Calculated properties

Ag2ZnSiTe4 (I-4) / QSGW with the vertex / QP energy gap at the vertex-corrected QSGW level: 1.89 eV / minimum direct band gap from QSGW with vertex corrections: 1.89 eV